Crystal & Space group & expt. & Functional & Frequency of the most intense IR-active phonon [cm⁻¹] & Intensity of the strongest infrared line [km/mol] & Total integrated IR intensity [km/mol] & Wavenumber of the highest-lying longitudinal polar phonon [cm⁻¹] \\
\hline
trigonal HfMo$_2$O$_8$ & P$\bar{3}$m1 & - & r2SCAN+rVV10 and r2SCAN & 769 & 9378 & 13665 & 1018 \\
CaSnN2 & R-3m & - & r2SCAN & 348 & 3742 & 5263 & 621 \\
ZrSnF6 & Fm-3m & - & r2SCAN & 400 & 3650 & 4700 & 582 \\
B3 ZnO & - & ZnO (P63mc): zone-centre LO phonon 17.4 THz & r2SCAN & 390 & 1015 & 1015 & 559 \\
tetragonal C$_8$H$_8$Cl$_2$CoN$_4$ & I4$_1$22 & - & r2SCAN+rVV10 and HSE06 & 1421 & 460 & 1947 & 3224 \\
orthorhombic KCuO$_2$ & Cmcm & - & r2SCAN & 621 & 1141 & 1479 & 727 \\
monoclinic Sr$_2$YbMoO$_6$ & P2$_1$/c & - & PBEsol+U & 541 & 1681 & 11892 & 695 \\
CaAl2Cl8 & I41/acd & - & r2SCAN+rVV10 and r2SCAN & 488 & 484 & 2260 & 544 \\
orthorhombic K$_2$CuTaSe$_4$ & Fddd & - & r2SCAN+rVV10 and r2SCAN & 282 & 230 & 688 & 298 \\
double perovskite La$_2$NiTiO$_6$ & - & - & r2SCAN+U and HSE06 & 365 & 1321 & 11455 & 686 \\
orthorhombic NaAl(CO$_3$)(OH)$_2$ & Imma & - & r2SCAN & 3384 & 1946 & 8485 & 3470 \\
tetragonal TbBi$_2$O$_4$I & P4/mmm & - & r2SCAN & 258 & 4898 & 7636 & 515 \\
NaHf2(AsO4)3 & R-3c & - & r2SCAN & 827 & 6767 & 15575 & 1041 \\
HfZr2Ni4Bi4 & I-42m & - & r2SCAN & 216 & 1531 & 2479 & 236 \\
monoclinic Ca$_2$SnO$_2$Se$_2$ & C2/m & - & r2SCAN & 370 & 1037 & 4316 & 632 \\
BaSr2Te3 & Immm & - & r2SCAN+rVV10 and r2SCAN & 116 & 294 & 913 & 160 \\
Cd5SeS4 & R3m & - & r2SCAN+rVV10 and r2SCAN & 232 & 1402 & 2588 & 299 \\
trigonal Ba$_3$NiTa$_2$O$_9$ & P$\bar{3}$m1 & - & r2SCAN+U and HSE06 & 222 & 3653 & 16555 & 814 \\
rhombohedral B$_4$C & - & - & r2SCAN & 1726 & 1262 & 2340 & 1783 \\
MgTa2O6 & Pmn21 & - & r2SCAN & 100 & 2253 & 15572 & 939 \\
spinel CdRh$_2$O$_4$ & - & - & r2SCAN & 519 & 2810 & 3458 & 622 \\
elpasolite Cs$_2$NaScF$_6$ & - & - & r2SCAN & 437 & 1371 & 2408 & 514 \\
hexagonal Gd$_3$NiAlS$_7$ & P6$_3$ & - & r2SCAN and HSE06 & 211 & 869 & 5434 & 499 \\
rhombohedral AgCN & R3m & - & r2SCAN+rVV10 and r2SCAN & 2211 & 206 & 314 & 2221 \\